DFT results

According to r2SCAN, calcium yttrium aluminate in I4mm, tetragonal has an electronic permittivity of 3.82, a lowest optical vibration at Γ of 128 cm⁻¹, a highest vibration at Γ, with the longitudinal shift of 867 cm⁻¹, a lowest polar vibration of 128 cm⁻¹ and a static birefringence of 1.31.
According to HSE06, K$_{3}$As$_{4}$OBr$_{2}$Cl$_{4}$F$_{7}$ in P1, triclinic has an electronic permittivity of 2.53, a lowest optical vibration at Γ of 21 cm⁻¹ and a highest vibration at Γ, with the longitudinal shift of 824 cm⁻¹.
According to r2SCAN, ZnMnP$_{7}$ in P1, triclinic has an electronic permittivity of 17.35, a lowest optical vibration of 154 cm⁻¹, a highest vibration at Γ, with the longitudinal shift of 476 cm⁻¹, a largest principal refractive index of 4.33 and a mean Born charge of Mn of -6.43 e.
At the r2SCAN level, Na2W2O7 in Cmc21 shows an electronic permittivity of 4.31, a lowest optical vibration at Γ of 30 cm⁻¹, a highest vibration at Γ, with the longitudinal shift of 973 cm⁻¹ and a mean frequency of the polar vibrations of 75 cm⁻¹.
According to r2SCAN, BiLiS$_{2}$ in R-3m, rhombohedral has an electronic permittivity of 8.66, a lowest optical vibration at Γ of 55 cm⁻¹, a highest vibration at Γ, with the longitudinal shift of 332 cm⁻¹, a lowest polar vibration of 55 cm⁻¹ and a static birefringence of 10.61.
At the r2SCAN level, lutetium tungstate in Pbcn, orthorhombic shows an electronic permittivity of 2.75, a lowest optical vibration at Γ of 30 cm⁻¹ and a highest vibration at Γ, with the longitudinal shift of 1023 cm⁻¹.
According to PBEsol, TiAlGaBeO$_{6}$ in Cm, monoclinic has an electronic permittivity of 4.64, a lowest optical vibration at Γ of 91 cm⁻¹, a highest vibration at Γ, with the longitudinal shift of 955 cm⁻¹, a static birefringence of 6.00 and a lowest polar vibration of 91 cm⁻¹.
According to r²SCANh, Nb$_{3}$LaO$_{6}$ in P6$_{3}$22, hexagonal has an electronic permittivity of 7.96, a lowest optical vibration at Γ of 64 cm⁻¹ and a highest vibration at Γ, with the longitudinal shift of 717 cm⁻¹.
At the r²SCANh level, NbGaCd$_{2}$O$_{6}$ in P2$_{1}$/c, monoclinic shows an electronic permittivity of 4.86, a lowest optical vibration at Γ of 82 cm⁻¹ and a highest vibration at Γ, with the longitudinal shift of 800 cm⁻¹.
According to r²SCAN+U, alpha-V2O5 in Pmmn has an electronic permittivity of 4.93, a lowest optical vibration of 66 cm⁻¹, a highest vibration at Γ, with the longitudinal shift of 1110 cm⁻¹, a largest principal refractive index of 2.41 and a largest principal Born charge of V of 6.60 e. Measurements on it find an electronic permittivity of 4.
At the r²SCAN+U level, V$_{2}$TiO$_{7}$ in P1, triclinic shows an electronic permittivity of 6.26, a lowest optical vibration of 62 cm⁻¹, a highest vibration at Γ, with the longitudinal shift of 1064 cm⁻¹, a largest principal Born charge of Ti of 9.94 e and a largest principal refractive index of 2.64.
At the r2SCAN level, gallium oxide hydroxide in R3m, rhombohedral shows an electronic permittivity of 3.28, a lowest optical vibration at Γ of 295 cm⁻¹, a highest vibration at Γ, with the longitudinal shift of 3015 cm⁻¹ and a mean frequency of the polar vibrations of 365 cm⁻¹.
At the HSE06 level, Ta$_{2}$AgKN$_{4}$ in P-3m1, trigonal shows an electronic permittivity of 7.98, a lowest optical vibration at Γ of 17 cm⁻¹ and a highest vibration at Γ, with the longitudinal shift of 741 cm⁻¹.
At the PBE0 level, RbCsSiO$_{3}$ in C2/m, monoclinic shows an electronic permittivity of 2.48, a lowest optical vibration at Γ of -10 cm⁻¹ and a highest vibration at Γ, with the longitudinal shift of 1087 cm⁻¹.
According to HSE06, on the structure from r²SCAN, Sc$_{3}$Gd$_{5}$O$_{12}$ in P2$_{1}$/c, monoclinic has an electronic permittivity of 4.18.
According to HSE06, on the structure from r²SCAN+U, V$_{2}$TiCrCa$_{4}$O$_{12}$ in P-1, triclinic has an electronic permittivity of 5.69.
According to r²SCAN+U, tungstic oxide in P2$_{1}$/c, monoclinic has an electronic permittivity of 5.18, a lowest optical vibration at Γ of 44 cm⁻¹, a highest vibration at Γ, with the longitudinal shift of 1075 cm⁻¹, a lowest polar vibration of 69 cm⁻¹ and a static birefringence of 7.85. As measured, WO3 (phase not stated) has an electronic permittivity of 5 (298 K, evaporated film).
According to r2SCAN, Al$_{2}$MoAs$_{2}$S$_{2}$ in R3m, rhombohedral has an electronic permittivity of 9.94, a lowest optical vibration of 57 cm⁻¹, a highest vibration at Γ, with the longitudinal shift of 498 cm⁻¹, a largest principal refractive index of 3.48 and a mean Born charge of Mo of -2.70 e.
According to r2SCAN, HfBa$_{2}$RbO$_{4}$F in I4/mcm, tetragonal has an electronic permittivity of 3.25, a lowest optical vibration at Γ of 48 cm⁻¹ and a highest vibration at Γ, with the longitudinal shift of 733 cm⁻¹.
According to HSE06, Bi3NbO7 in P-1 has an electronic permittivity of 5.54, a lowest optical vibration at Γ of -97 cm⁻¹ and a highest vibration at Γ, with the longitudinal shift of 825 cm⁻¹.
At the r2SCAN level, HfTiSnO6 in Pna21 shows an electronic permittivity of 4.94, a lowest optical vibration at Γ of 71 cm⁻¹ and a highest vibration at Γ, with the longitudinal shift of 803 cm⁻¹.
At the r²SCANh level, WTiO$_{5}$ in P-1, triclinic shows an electronic permittivity of 5.61, a lowest optical vibration at Γ of 88 cm⁻¹ and a highest vibration at Γ, with the longitudinal shift of 1018 cm⁻¹.
At the HSE06, on the structure from r²SCAN level, nickel(II) metavanadate in P2$_{1}$/c, monoclinic shows an electronic permittivity of 6.05.
According to HSE06, on the structure from r²SCAN, NbTi$_{6}$Gd$_{9}$O$_{28}$ in R-3m, rhombohedral has an electronic permittivity of 4.82.
At the PBEsol+U level, K5MnZrNbO5F6 in P4 shows an electronic permittivity of 3.20, a lowest optical vibration of 44 cm⁻¹, a highest vibration at Γ, with the longitudinal shift of 859 cm⁻¹, a largest principal refractive index of 1.86 and a largest principal Born charge of Zr of 7.58 e.
At the r²SCANh level, mercury(I) tungstate in C2/c, monoclinic shows an electronic permittivity of 5.29, a lowest optical vibration at Γ of 45 cm⁻¹ and a highest vibration at Γ, with the longitudinal shift of 939 cm⁻¹.
At the r2SCAN level, Nb$_{3}$Al$_{5}$Ga$_{6}$MgO$_{24}$ in Cm, monoclinic shows an electronic permittivity of 4.15, a lowest optical vibration of 55 cm⁻¹, a highest vibration at Γ, with the longitudinal shift of 862 cm⁻¹, a largest principal Born charge of Nb of 12.41 e and a largest principal refractive index of 2.29.
According to r2SCAN, Ca3CdO4 in R-3m has an electronic permittivity of 3.87, a lowest optical vibration at Γ of 95 cm⁻¹ and a highest vibration at Γ, with the longitudinal shift of 559 cm⁻¹.
According to r2SCAN, LiBiI4 in P2/m has an electronic permittivity of 5.29.
According to PBEsol+U, Ti$_{2}$Mn$_{7}$O$_{18}$ in C2/m, monoclinic has an electronic permittivity of 8.84, a lowest optical vibration at Γ of 131 cm⁻¹, a highest vibration at Γ, with the longitudinal shift of 785 cm⁻¹, a static birefringence of 1.80 and a lowest polar vibration of 156 cm⁻¹.
According to r²SCANh, HgCaO$_{2}$ in R-3m, rhombohedral has an electronic permittivity of 3.74, a lowest optical vibration at Γ of 121 cm⁻¹ and a highest vibration at Γ, with the longitudinal shift of 751 cm⁻¹.
At the r2SCAN level, aluminium oxide in C2/m, monoclinic shows an electronic permittivity of 2.92, a lowest optical vibration at Γ of 90 cm⁻¹ and a highest vibration at Γ, with the longitudinal shift of 985 cm⁻¹. In the lab, Al2O3 (phase not stated) shows an electronic permittivity of 3.1.